Calculated properties

Q: What does PBEsol+D3(BJ) give for a 2D sheet of BiSbTe3 (in-plane strain: +1.6%, biaxial)?
A: The electron affinity is 4.4 eV.

Task: estimate the DFT-PBE result for a 2D sheet of ordered Sn0.5Ge0.5Sb2Te4.
Answer: electron affinity 4.2 eV